Simulation summary

ωB97M-V//ωB97X-D3(BJ) run on reactant complex of the gas-phase ligand exchange Ru(C2H5)Cp(CO)2 + AlH(CH3)2 → RuHCp(CO)2 + Al(C2H5)(CH3)2, in the singlet electronic state (remark: not checked against measurements) finished: ΔH_298 with respect to the isolated reactants = -20.8 kJ mol⁻¹
PW6B95-D3(BJ)//ωB97X-D3(BJ) run on pre-reaction complex of the gas-phase reaction Al(CH3)3 + Si(OCH3)(OSiH3)3 → Al(CH3O)(CH3)2 + Si(CH3)(OSiH3)3, singlet; second reactant: a molecular model of a methoxy group; surface modeled: silica (remark: not checked against measurements) finished: ΔH_298 with respect to the isolated reactants = -82.2 kJ mol⁻¹
r2SCAN-D4//ωB97X-D3(BJ) run on reactant complex of the gas-phase reaction HfCpCl3 + cyclo[OSiH2OSiH2] → Hf(OSiH2OSiH2(cyclo[CHCHCHCHCH]))Cl3, singlet; second reactant: a molecular model of a siloxane ring of two Si; surface modeled: silica (remark: not checked against measurements) finished: ΔH_298 with respect to the isolated reactants = -65.0 kJ mol⁻¹
PW6B95-D3(BJ)//ωB97X-D3(BJ) run on reactant complex of the gas-phase ligand exchange Pt(MeCp)(CH3)3 + BCl3 → Pt(MeCp)(CH3)2Cl + BCl2CH3, in the singlet electronic state (remark: not checked against measurements) finished: ΔH_298 with respect to the isolated reactants = -47.1 kJ mol⁻¹
r2SCAN-D4//ωB97X-D3(BJ) run on reactant-side complex (gas-phase protolysis, MoOF4 + CH3OH → MoO(CH3O)F3 + HF), in the singlet electronic state (remark: not checked against measurements) finished: ΔH_298 with respect to the isolated reactants = -75.0 kJ mol⁻¹
PW6B95-D3(BJ)//ωB97X-D3(BJ) run on the product complex of the gas-phase ligand exchange SiH2I2 + Al(CH3)3 → SiH2ICH3 + Al(CH3)2I, singlet (remark: not checked against measurements) finished: ΔH_298 with respect to the isolated reactants = -132.3 kJ mol⁻¹
PBE0-D3(BJ)//ωB97X-D3(BJ) run on reactant-side complex (gas-phase protolysis, WOF4 + HCOOH → WO(HCOO)F3 + HF), in the singlet electronic state (remark: not checked against measurements) finished: ΔH_298 with respect to the isolated reactants = -81.7 kJ mol⁻¹
ωB97M-V//ωB97X-D3(BJ) run on prereaction complex for the addition RuOF4(g) + CH3OH(g) → Ru(CH3O)(OH)F4(g), in the singlet electronic state (remark: not checked against measurements) finished: ΔH_298 with respect to the isolated reactants = -44.9 kJ mol⁻¹
PBE0-D3(BJ)//ωB97X-D3(BJ) run on pre-reaction complex for the gas-phase abstraction reaction HfF4 + CH3 → HfF3 + CH3F, spin doublet (remark: not checked against measurements; strong spin-orbit coupling is left out) finished: ΔH_298 with respect to the isolated reactants = -19.9 kJ mol⁻¹
r2SCAN-D4//ωB97X-D3(BJ) run on pre-reaction complex of the gas-phase ligand exchange ScBr3 + Al(CH3)3 → Sc(CH3)Br2 + Al(CH3)2Br, in the singlet electronic state (remark: not checked against measurements) finished: ΔH_298 with respect to the isolated reactants = -84.0 kJ mol⁻¹
PW6B95-D3(BJ)//ωB97X-D3(BJ) run on prereaction complex for gas-phase formation of PtHCl2I(CO) from PtCl2(CO) and HI by oxidative addition (OA), in the singlet electronic state (remark: not checked against measurements) finished: ΔH_298 with respect to the isolated reactants = -95.6 kJ mol⁻¹
r2SCAN-D4//ωB97X-D3(BJ) run on intermediate of the gas-phase ligand exchange WF6 + Al(N(CH3)2)3 → W(N(CH3)2)F5 + Al(N(CH3)2)2F, singlet state, after bond formation but before bond cleavage (remark: not checked against measurements) finished: ΔH_298 with respect to the isolated reactants = -119.3 kJ mol⁻¹
PBE0-D3(BJ)//ωB97X-D3(BJ) run on reactant complex of the gas-phase ligand exchange Ru(dmpd)2 + AlH3 → RuH(dmpd) + AlH2(dmpd), singlet; dmpd: 2,4-dimethylpentadienyl (remark: not checked against measurements) finished: ΔH_298 with respect to the isolated reactants = -57.5 kJ mol⁻¹
PW6B95-D3(BJ)//ωB97X-D3(BJ) run on prereaction complex for gas-phase formation of PtH(OH)Cl2(CO)2 from PtCl2(CO)2 and H2O by oxidative addition (OA), in the singlet electronic state (remark: not checked against measurements) finished: ΔH_298 with respect to the isolated reactants = -19.4 kJ mol⁻¹
r2SCAN-D4//ωB97X-D3(BJ) run on pre-reaction complex of the gas-phase reaction MoO2Br2 + Si(OCH3)(OSiH3)3 → MoO2(CH3O)Br + SiBr(OSiH3)3, singlet; second reactant: a molecular model of a methoxy group; surface modeled: silica (remark: not checked against measurements) finished: ΔH_298 with respect to the isolated reactants = -35.2 kJ mol⁻¹
r2SCAN-D4//ωB97X-D3(BJ) run on reactant-side complex (gas-phase protolysis, TiBr4 + H2O2 → Ti(OOH)Br3 + HBr), in the singlet electronic state (remark: not checked against measurements) finished: ΔH_298 with respect to the isolated reactants = -34.5 kJ mol⁻¹